We ran ωB97M-V/C-PCM//B3LYP-D4 on Al–P bond cleavage in Al(OH)$_{2}$(H$_{2}$O)-PH$_{2}$ (a cluster model of AlP) by HF in aqueous solution (3 additional explicit water molecules, 1 M etchant, pathway in which the metal first binds the incoming group) (remark: this method missed its lab check; the metal has fewer neighbors than in many solids, so may react far more easily than its film; the metal may hold too few waters; ωB97M-V's barriers on metals are below measured ones) and found that its largest free energy barrier at 25 °C measured from the reactants or any preceding minimum is 41.3 kJ mol⁻¹ and its log10 of the per-bond transition state theory rate in s⁻¹ at 25 °C in 1 M etchant is 5.6. We ran DFT (r2SCAN) on an O atom (bonded to 3 In; 1.57 Å from the defect) at interstitial H (charge -1; as a hydroxyl; nearest metals Ga at 2.3 Å, In at 2.5 Å, Ga at 2.5 Å, In at 2.6 Å and In at 2.9 Å) in non-crystalline In–Ga–Zn oxide with [In]:[Ga]:[Zn] = 3:2:1 (remark: not checked against measurements; a learned potential made the glass; metals trap two of the electrons, and in HSE06 such forms are almost never as stable as charge +1; includes a lasting rearrangement of the glass; without the cell's charged background, about 0.2 eV higher per unit of positive charge; with the core hole its sign may differ) and found that its initial-state ΔBE(O 1s) vs. the O mean in the defect-free film is -0.13 eV and its O 1s binding energy shift without final-state effects, relative to the same atom in the absence of the defect is 0.32 eV. When the reaction Ir(hfac)(CO)2(g) + 7 H2O(g) → Ir(s) + CF3CHO(g) + 5 CO2(g) + 11/2 H2(g) + 3 HF(g) (hfac: hexafluoroacetylacetonate) is calculated with ωB97M(2) with measured sublimation enthalpies (remark: the same calculation in ωB97M-V missed its lab check), the enthalpy of reaction at 298 K is 0.73 eV. We ran rev-vdW-DF2 on the elementary reaction SiHCl$_{3}$* → SiCl$_{3}$* + H* on Si-terminated WSi$_{2}$(112) (tetragonal phase) at a preadsorbed Si coverage of 14.5 nm⁻² (surface cell area 1.24 nm²) (remark: this method missed its lab check on clean surfaces' barriers; the surface itself rearranges; the search may have missed a lower arrangement of the layer) and found that its reverse E$_{a}$ relative to isolated adsorbed products is 1.99 eV. We ran DFT (r2SCAN) on an In atom (bonded to 5 O; 2.72 Å from the defect) at interstitial H (charge -1; as a hydroxyl; nearest metals Zn at 2.5 Å, Zn at 2.6 Å, Zn at 2.6 Å, Zn at 2.6 Å and In at 2.7 Å) in non-crystalline In–Ga–Zn oxide with [In]:[Ga]:[Zn] = 1:1:2 (remark: not checked against measurements; a learned potential made the glass; it may ionize in a larger cell; metals trap two of the electrons, and in HSE06 such forms are almost never as stable as charge +1; includes a lasting rearrangement of the glass; without the cell's charged background, about 0.2 eV higher per unit of positive charge; with the core hole its sign may differ) and found that its initial-state ΔBE(In 1s) vs. the In mean in the defect-free film is 0.07 eV and its In 1s binding energy shift without final-state effects, relative to the same atom in the absence of the defect is -0.02 eV. When the reaction N(g) → N(surface) on silver (111) surface, bare before adsorption, with 13.9 × 10¹⁴ N atoms/cm² adsorbed (0.86 nm² surface cell) is calculated with rev-vdW-DF2//r2SCAN+rVV10 (remark: r2SCAN+rVV10 missed its lab check; a rebuilt layer, which a real surface needn't reach; the slab may be too thin), the average ΔE of reaction over the coverage range from zero to the present coverage is -2.51 eV. We ran rev-vdW-DF2 on NiCl2 adsorbed on Ni-terminated δ-Ni2Si(100) (axes b < a < c) precovered with 11.5 H per nm² (1.05 nm² cell) and found that its net Bader charge of the adsorbate is -0.56 e, its ΔΦ (after minus before adsorption) is 0.30 eV and its highest harmonic vibrational frequency of the adsorbate is 352 1/cm. We ran DFT (r2SCAN) on the Al$_{\mathrm{La}}$–Al$_{\mathrm{La}}$ center in hexagonal La$_{2}$O$_{3}$ in P$\bar{3}$m1, No. 164 (charge 0, Ci but nearly C2h symmetry, local vibrational mode: the 6th highest of 7, mostly of atoms other than the defect's Al and Al) and found that its fractional contribution to the mode's kinetic energy from the largest contributor of 4 oxygen atoms 1.77 Å from the defect's aluminum is 0.18, its fraction of the mode's kinetic energy on an O atom 1.77 Å from the defect's Al (2nd largest fraction among 4 such atoms) is 0.17, its kinetic energy distribution (KED) fraction for the more strongly contributing of 2 O atoms located 1.81 Å from the defect Al is 0.17, its KE(O)/KE(mode) for O at 1.81 Å from defect Al (lower ratio of 2 such atoms) is 0.17, its proportion of the vibrational mode's kinetic energy carried by an O neighbour 1.77 Å away from the Al of the defect (3rd greatest share of 4 such neighbours) is 0.14 and its proportion of the mode's vibrational kinetic energy localized on one O neighbor 1.77 Å from the Al of the defect (4th highest of 4 such neighbors) is 0.14. We ran DD-PBE0 on HSE06 geometries on the Al$_{\mathrm{Si}}$–B$_{\mathrm{C}}$ center in 4H-SiC (4H polytype, charge -1, spin 1/2, on the hexagonal site of Si and the quasi-cubic site of C, about Cs symmetry, nucleus: Si with 3 C at 1.89 to 1.91 Å and 1 B at 1.91 Å, 1.91 Å from the atom with the most spin, mean of 2 alike) (remark: the isotropic part lacks core polarization) and found that its ²⁹Si isotropic hyperfine coupling constant is 17.4 MHz and its axial component b of the ²⁹Si hyperfine tensor (A∥ = a + 2b) is -2.24 MHz. We ran harmonic transition-state theory on optB88-vdW//rev-vdW-DF2 on the reaction Ru(tmm)(CO)3* → Ru(CO)3* + tmm* on Ru(10-15) precovered with 2.4 tmm per nm² (1.69 nm² cell, tmm: trimethylenemethane) (remark: the same calculation in rev-vdW-DF2 missed its lab check on clean surfaces' barriers; the barrier may be far too high, as the path may not begin at the reactant's lowest pose; may be too fast, as any rise to the separated fragments isn't counted) and found that its common logarithm of the reaction probability per surface collision from the gas phase at 300 °C, layer blocking not included is 0.0. We ran r2SCAN+rVV10 on a C atom (in C5H7O2; bonded to 3 H and C; one of 2 alike) of reacted acetylacetone (enol) (split into C5H7O2 (on Ti) and H (on O)) on bare rutile TiO2(110) (coverage 0.87 per nm²) (remark: other products may be lower) and found that its d(C–H) is 1.09 angstrom, its interatomic distance between bonded C atoms is 1.49 angstrom and its vertical distance above the highest heavy atom of the adsorbate-free surface is 2.4 angstrom. When the band of the O-H stretch of weakly hydrogen-bonded OH bonded to Si (the higher in wavenumber of 2 such; one mode per cell) at the reacting site after the step O-H* + MoCl5 → O-MoCl4* + HCl on α-cristobalite SiO2(101) with 4.9 single silanols per nm² (1.6 nm² cell) is calculated with r2SCAN+rVV10 (remark: the product may have lower forms), the mean internuclear distance r of the bonds taking part in the stretch is 0.966 angstrom, the longitudinal interatomic force constant (Cartesian IFC) of the bond is 48.2 eV/Å² and the H-bond contact distance between H and O is 2.38 angstrom. We ran r2SCAN with semicore states on a Ga atom (bonded to 5 O at 1.83 to 2.28 Å) in amorphous Ga-Zn mixed oxide with a molar Ga-to-Zn ratio of 1:2 (quenched, defect-free, sample ID 6) (remark: such values missed their lab check; a learned potential made the glass; the sign means little, as η is near 1) and found that its ⁷¹Ga NMR quadrupolar coupling parameter C_Q is 30.7 MHz. When gaseous GaCl3(CO) (name: carbonyltrichlorogallium) is calculated with G0W0@ωB97X-D3(BJ)//ωB97X-D3(BJ), the vertical ionization energy from occupied level 1 (counted from the HOMO, degenerate levels as one) is 11.7 eV. We ran HISS on N substituting for Si near the interface between Si$_{3}$N$_{4}$ and Si(001) (in the silicon, 4.3 Å away from interface 1) (remark: one site in one model; a metastable level in HSE06; the same calculation in HSE06 missed its lab check) and found that its +1/0 CTL with respect to the VBM of Si is 1.33 eV and its 0/-1 CTL with respect to the VBM of Si is 1.19 eV. We ran DD-r2SCAN on V$_{\mathrm{Zn}}$ in zinc blende ZnSe (net spin moment: 0 μB for charge 0, 1 μB for charge -1, metastable defect configuration for charge -1) (remark: one vibration describes it poorly; such values missed their lab check) and found that its effective phonon energy ħΩ in charge state 0, along the 0/-1 configuration coordinate is 25 meV, its Huang–Rhys factor for lattice relaxation after the charge-state change 0 → -1, evaluated in charge state -1 is 99 and its effective phonon energy ħΩ in charge state -1, along the 0/-1 configuration coordinate is 21 meV. When tin interstitial in amorphous W$_{2}$N (largest interstitial voids as initial sites, relaxed, arithmetic mean over sites) is calculated with DFT (r2SCAN) (remark: not checked against measurements; a learned potential made the glass; an estimate, as the glass settled further at some sites; the glass settled further at some sites), the solution energy with respect to elemental bulk Sn is 1.17 eV. We ran DFT (r2SCAN) on a Ga atom (bonded to 5 O; 2.49 Å from the defect) at an O vacancy with one H 2.8 Å away (charge -1; as H on metal; the missing O was bonded to 2 In, 1 Ga and 1 Zn; the metals nearest to the vacant site are In at 1.5 Å, In at 2.1 Å, Zn at 2.2 Å, Ga at 2.2 Å and Ga at 3.4 Å) in non-crystalline In–Ga–Zn oxide with [In]:[Ga]:[Zn] = 3:1:2 (remark: not checked against measurements; a learned potential made the glass; metals trap two of the electrons, and in HSE06 such forms are almost never as stable as charge +1; without the cell's charged background, about 0.2 eV higher per unit of positive charge; with the core hole its sign may differ) and found that its initial-state ΔBE(Ga 1s) vs. the Ga mean in the defect-free film is 0.36 eV and its Ga 1s binding energy shift without final-state effects, relative to the same atom in the absence of the defect is -0.02 eV. We ran DD-PBE0 on HSE06 geometries on Co$_{\mathrm{i}}$ in alpha-Al$_{2}$O$_{3}$ in R$\bar{3}$c, No. 167 (charge +2, spin 3/2, about Ci symmetry, nucleus: Al with 6 O at 1.82 to 1.99 Å and 1 Co at 2.25 Å, 2.25 Å from the atom with the most spin, mean of 2 alike) and found that its quadrupole coupling constant C$_{Q}$(²⁷Al) is -2.09 MHz and its net unpaired spin inside the atomic Voronoi polyhedron is -0.009 electrons. When a Ga atom (bonded to 4 O; 3.64 Å from the defect) at an O vacancy holding two H (charge 0; as one H on metal and a hydroxyl; the missing O was bonded to 3 In; nearest metals In at 2.0 Å, In at 2.2 Å, In at 2.3 Å, Zn at 3.0 Å and In at 3.2 Å) in InGaZnO$_{4}$ (amorphous) is calculated with HSE06 on r2SCAN geometries (remark: such values missed their lab check; a learned potential made the glass; includes a lasting rearrangement of the glass), the ⁷¹Ga NMR quadrupolar coupling parameter C_Q is 25.0 MHz. When a Ga atom (with a share of the trapped electrons; neighbours O at 1.84, 1.89 and 1.94 Å; nearest metal In at 2.55 Å; 1.39 Å from the defect) at an O vacancy (charge 0; the missing O was bonded to 2 In and 1 Ga; nearest metals Ga at 1.4 Å, In at 2.1 Å, In at 2.5 Å, Ga at 2.9 Å and Ga at 3.3 Å) in amorphous In-Ga mixed oxide with a molar In-to-Ga ratio of 1:2 is calculated with r2SCAN ΔSCF (remark: not checked against measurements; a learned potential made the glass), the Ga 2p core-level shift (CLS) from the mean Ga binding energy in the pristine film is -0.47 eV. When Li on Ga's site next to Si on Ga's site in wurtzite GaN in P63mc (charge 0, Cs symmetry, local vibrational mode: the 6th highest of 11, in a phonon gap) is calculated with DFT (r2SCAN), the fraction of the mode's kinetic energy on an N atom 1.79 Å from the defect's Si (2nd largest fraction among 3 such atoms) is 0.03, the proportion of the vibrational mode's kinetic energy carried by an N neighbour 1.79 Å away from the Si of the defect (3rd greatest share of 3 such neighbours) is 0.02 and the tilt of the defect Li atom's oscillation direction away from the c-axis is 76 °. We ran DFT (r2SCAN) on the La$_{\mathrm{Zr}}$–Ti$_{\mathrm{Hf}}$ center in HfZrO$_{4}$ in Pc, No. 7 (polar o-phase, (001) planes stacked Hf/Zr/Hf/Zr, q = -1) (remark: such values missed their lab check) and found that its initial-state chemical shift of the oxygen 1s binding energy for one atom 0.9 Å from the centre of the defect, referenced to the perfect lattice is -0.12 eV, its initial-state chemical shift of the oxygen 1s binding energy for one atom 2.1 Å from the centre of the defect, referenced to the perfect lattice is 0.23 eV, its initial-state chemical shift of the oxygen 1s binding energy for one atom 2.2 Å from the centre of the defect, referenced to the perfect lattice is -0.35 eV, its initial-state chemical shift of the oxygen 1s binding energy for one atom 2.6 Å from the centre of the defect, referenced to the perfect lattice is -0.22 eV, its initial-state chemical shift of the oxygen 1s binding energy for one atom 2.7 Å from the centre of the defect, referenced to the perfect lattice is -0.11 eV and its initial-state chemical shift of the oxygen 1s binding energy for one atom 2.9 Å from the centre of the defect, referenced to the perfect lattice is -0.25 eV. We ran LAK on r2SCAN geometries on an O atom (bonded to 2 Ga and 2 Zn; 3.33 Å from the defect) at interstitial H (charge -1; as a hydroxyl; nearest metals Zn at 2.4 Å, Ga at 2.4 Å, Ga at 2.4 Å, Zn at 2.5 Å and Ga at 2.6 Å) in amorphous Ga-Zn oxide (Ga:Zn = 2:1) (remark: such values missed their lab check; a learned potential made the glass; metals trap two of the electrons; includes a lasting rearrangement of the glass) and found that its ¹⁷O quadrupole coupling C_Q (eQV_zz/h) is 2.27 MHz. We ran r2SCAN + harmonic transition-state theory on an added nitrogen atom in amorphous TiN (avg. over cells, w/o tunneling) (remark: not checked against measurements; a most stable site has a host atom moved to another place, and a lower one may have been missed; exchange with the host's own atoms wasn't searched, and may be easier; for H in metallic glasses such barriers are mostly above the measured ones; a learned potential made the glass; may be off by several orders of magnitude) and found that its common logarithm of the diffusion coefficient D (m² s⁻¹) at 25 °C is -67.7, its common logarithm of the diffusion coefficient D (m² s⁻¹) at 100 °C is -55.4 and its common logarithm of the diffusion coefficient D (m² s⁻¹) at 400 °C is -33.6. When Sr$_{\mathrm{La}}$ in rhombohedral perovskite LaAlO$_{3}$ (most favourable atomic arrangement for each defect charge) is calculated with hybrid DFT (HSE06) (remark: rough, as the host's stress is far from linear; not checked against measurements), the relaxation volume ΔV$_{rel}$ of the 0 charge state is 0.6 Å3. We ran transition-state theory with Eckart tunneling on ωB97M-V//ωB97X-D3(BJ) on the protonolysis reaction HfI4 + (CH3)2NNH2 → Hf(CH3N(CH3)NH)I3 + HI in the gas phase (remark: this method missed its lab check on rates) and found that its base-10 logarithm of the limiting high-pressure rate constant k$_{∞}$ in cm³ molecule⁻¹ s⁻¹ at 100 °C is -15.8, its base-10 logarithm of the limiting high-pressure rate constant k$_{∞}$ in cm³ molecule⁻¹ s⁻¹ at 200 °C is -15.7, its base-10 logarithm of the limiting high-pressure rate constant k$_{∞}$ in cm³ molecule⁻¹ s⁻¹ at 300 °C is -15.6 and its base-10 logarithm of the limiting high-pressure rate constant k$_{∞}$ in cm³ molecule⁻¹ s⁻¹ at 400 °C is -15.5. When the reaction Ni(CH3CH(CH3)NCHCHNC(CH3)CH3)(iPr-dad)* → Ni(iPr-dad)* + CH3CH(CH3)NCHCHNC(CH3)CH3* on Ni(111) (iPr-dad: 1,4-diisopropyl-1,4-diazabutadiene) is calculated with rev-vdW-DF2 (remark: this method puts whole depositions too far uphill; close to its periodic image, so may depend on the cell's size), the energy of reaction with all species adsorbed separately is -0.05 eV. When an O atom (bonded to 3 In and 1 Zn; 3.74 Å from the defect) at an O vacancy (charge +2; the missing O was bonded to 3 In; nearest metals In at 2.4 Å, In at 2.5 Å, In at 3.0 Å, Zn at 3.1 Å and In at 3.2 Å) in non-crystalline In–Ga–Zn oxide with [In]:[Ga]:[Zn] = 3:1:1 is calculated with LAK on r2SCAN geometries (remark: such values missed their lab check; a learned potential made the glass), the ¹⁷O quadrupole coupling C_Q (eQV_zz/h) is 2.24 MHz. When a bilayer of ZrSSe (S-Zr-Se from the bottom) on ZrSSe (Se-Zr-S from the bottom) sliding from AcB CbA to AcB AcB stacking (registry given bottom first, anions in caps) is calculated with rev-vdW-DF2 (remark: not checked against measurements), the lattice constant set equal to that of the freestanding monolayer is 3.713 angstrom. When the etch step (*N)2Si(OH)2 + H2O(g) + NH3(g) → (*N)Si(OH)3 + *NH + NH3(g) (H2O breaking the Si-N back bond, with NH3 as the proton's relay; once the site has reacted with 1 H2O; the site also has a dative bond to *NH2) on β-Si$_{3}$N$_{4}$(0001) surface with 6.0 NH$_{2}$ and 6.0 NH groups per nm² (1.50 nm² surface cell) is calculated with ωB97M-V//r2SCAN+rVV10 with a CCSD(T) cluster correction (remark: r2SCAN+rVV10 missed its lab check on barriers; a barrierless path may exist; a higher saddle may lie on the way; a lower path may exist; other bonds change too; the saddle covers only a later part of the step), the E(TS) − E(adsorbed state) is 2.74 eV and the TS energy relative to separated reactants is 1.82 eV. We ran DFT (r2SCAN) on an O atom (bonded to 4 Zn; 3.97 Å from the defect) at interstitial H (charge +1; as a hydroxyl; nearest metals Zn at 2.4 Å, Zn at 2.4 Å, Zn at 2.5 Å, Zn at 2.7 Å and In at 2.7 Å) in non-crystalline In–Ga–Zn oxide with [In]:[Ga]:[Zn] = 1:1:4 (remark: such values missed their lab check; a learned potential made the glass) and found that its ¹⁷O quadrupole coupling C_Q (eQV_zz/h) is 3.89 MHz and its η$_{Q}$ is 0.82.